Calculated properties

Q: What does r²SCAN+D3(BJ) give for ordered In0.8Al0.2P0.8Sb0.2 (Cm, no. 8) (remark: doubtful: it includes the strain energy of another functional's geometry)?
A: The formation energy is -0.33 eV/atom.

Q: What does r2SCAN give for a neutral O vacancy (site 8 of 8) in Mg3Ga2GeO8 (Cm) (28-atom cell, from the pure elements)?
A: The formation energy is 6.28 eV.

Task: estimate the WC result for a tin substitutional on gallium (site 1 of 2) in GaInScN3 (C2/m, no. 12) (site fraction 1/4) (remark: doubtful: it includes the strain energy of another functional's geometry).
Answer: substitution energy 1.67 eV

Task: estimate the HSE06 result for BiCaO2I (I4mm, no. 107).
Answer: calculated widest gap near the Fermi level 2.824 eV and calculated gap between filled and empty levels 2.824 eV

Task: estimate the r2SCAN result for a (100)-oriented NiRu3Y4 surface (I4/mmm, no. 139) (4.7 Å thick film).
Answer: mean distance to the nearest neighbour 2.627 Å, distance between the film's outermost nuclei 2.980 Å and shortest distance between two atoms 2.579 Å

Task: estimate the r2SCAN result for a gold substitutional on tantalum in M'-type TaLuO4 (site fraction 1/4).
Answer: substitution energy 12.38 eV

Q: What does HSE06 give for the (100) surface of PdAgF4 (C2/m) (7.1 Å film)?
A: The calculated band gap is 0.00 eV.

Q: What does PBEsol+DMFT give for AlCu3Ti2 (P6_3/mmc, no. 194)?
A: The largest lasting moment of a d shell in the paramagnet is 0.712 μB and the largest instantaneous moment of a d shell is 1.763 μB.

Task: estimate the r2SCAN result for a (110)-oriented ordered ZnSn0.5Si0.5N2 surface (Pmn2_1, no. 31) (8.4 Å thick film).
Answer: electron affinity 4.00 eV

Task: estimate the PBEsol result for Ir3NbRu6Cu6 (P3m1, no. 156).
Answer: volume 13.1 Å³/atom

Task: estimate the HSE06 result for Rh3NiZn4 (P4/mmm).
Answer: density of states within about 0.4 eV of the Fermi level 0.322 states/eV per atom

Task: estimate the r2SCAN result for a neutral actinium-site vacancy in a sheet of PtAcI (24-atom supercell).
Answer: height between the outermost atoms 8.377 Å, mean outward shift of the defect site's first shell of neighbours -0.057 Å and largest shift of a host atom 0.359 Å